| crystal | symmetry | theory | volume [Å³/atom] |
|---|---|---|---|
| Ra$_2$AcBiO$_6$ | R-3 | DFT (r2SCAN) | 18 |